Simulation summary

Q: What does DFT-HSE06 give for the (010) surface of CsZnAs (C2/m) (10.4 Å film)?
A: The electron affinity is 2.0 eV.

Task: estimate the DFT-HSE06 result for the HfSe(100) surface (No. 109) (10.6 Å film).
Answer: electron affinity 4.0 eV

Task: estimate the HISS+SOC result for a sheet of HfZrS4 (C2/c) (2 layers).
Answer: electron affinity 5.1 eV

Task: estimate the DFT-PBEsol result for the RaMg2S3(010) surface (No. 71) (13.0 Å film).
Answer: electron affinity 2.8 eV

Task: estimate the DFT-PBEsol result for the Na2Li2NpO5(010) surface (No. 8) (6.7 Å film).
Answer: electron affinity 2.4 eV

Task: estimate the vdW-DF3-opt2 result for the RbCuO2(100) surface (No. 63) (9.7 Å film).
Answer: electron affinity 3.0 eV

Q: What does DFT-r2SCAN give for the ScCuSSe(001) surface (No. 12) (11.7 Å film)?
A: The electron affinity is 3.7 eV.

Task: estimate the DFT-r2SCAN result for the Zn2GaNO2(100) surface (No. 36) (14.4 Å film).
Answer: electron affinity 4.0 eV

Q: What does mBEEF give for the BaMg2Bi2(101) surface (No. 139) (4.4 Å film)?
A: The electron affinity is 3.2 eV.

Task: estimate the HSE03 result for the beta-BaZrF6(110) surface (9.5 Å film).
Answer: electron affinity 1.4 eV

Task: estimate the DFT-PBEsol result for the LaTiAlGe2(100) surface (No. 119) (4.1 Å film).
Answer: electron affinity 4.3 eV

Task: estimate the N12-SX result for a (10-10) film of PbSnS2 (about 8 Å thick ({211} on the underlying cubic axes), with Zn for the outermost Pb).
Answer: electron affinity 3.8 eV

Q: What does DFT (LDA) give for a (11-20) film of Ca2AgAuAs2 (about 9 Å thick)?
A: The electron affinity is 3.7 eV.

Task: estimate the rev-vdW-DF2 result for a sheet of MnRhCl6 (No. 5) (1 layer).
Answer: electron affinity 6.2 eV

Q: What does DFT-r2SCAN give for a sheet of CuB2C8N8?
A: The electron affinity is 7.4 eV.

Q: What does SG4 give for the MgHgZnS3(010) surface (No. 44) (4.0 Å film)?
A: The electron affinity is 3.7 eV.

Q: What does mBEEF give for the YCuOSe(100) surface (No. 129) (9.6 Å film)?
A: The electron affinity is 2.7 eV.

Task: estimate the HISS+SOC result for the BaMoO4(100) surface (No. 11) (13.8 Å film).
Answer: electron affinity 1.4 eV

Q: What does r2SCAN+D3(BJ) give for the Ag4SiSe4(010) surface (No. 8) (8.8 Å film)?
A: The electron affinity is 5.2 eV.

Q: What does HSE06+D3 give for a sheet of GeSbTe3 (No. 148) (2 layers)?
A: The electron affinity is 4.1 eV.

Task: estimate the r2SCAN+rVV10 result for the LaPbSbO6(11-20) surface (No. 149) (8.2 Å film).
Answer: electron affinity 5.0 eV

Task: estimate the HISS result for a sheet of GeAs2Te4 (No. 166) (1 layer).
Answer: electron affinity 4.2 eV

Task: estimate the N12 result for a sheet of SiP2.
Answer: electron affinity 3.9 eV

Task: estimate the vdW-DF3-opt2 result for the BaTiF6(11-20) surface (No. 166) (14.8 Å film).
Answer: electron affinity 4.7 eV